Calculated properties

When Mn substituting for Ti in ilmenite NiTiO3 (R-3) (25% Mn) is calculated with DFT (r2SCAN) (remark: not the ground state), the theoretical widest gap near the Fermi level is 1.938 eV and the theoretical gap between filled and empty levels is 1.938 eV. We ran DFT (PBEsol) on Hg substituting for In (site 2 of 2) in CaIn2TiO6 (R3) (1 in 14) (remark: doubtful: the cell's symmetry or starting geometry may have kept it from a lower structure) and found that its theoretical widest gap near the Fermi level is 2.326 eV and its theoretical gap between filled and empty levels is 0.000 eV. We ran DFT (PBEsol) on Ga substituting for W in scheelite-type BaWO4 (I41/a) (1 in 8) and found that its theoretical widest gap near the Fermi level is 3.961 eV and its theoretical gap between filled and empty levels is 0.150 eV. We ran hybrid DFT (HSE06) on Zr3N4 (R-3m, no. 166) and found that its theoretical widest gap near the Fermi level is 1.974 eV and its theoretical gap between filled and empty levels is 1.974 eV. In experiments on Zr3N4 (cubic Th3P4 type, I-43d), the band gap is 1.6 eV (direct; spectroscopy combined with theory, soft X-ray spectroscopy).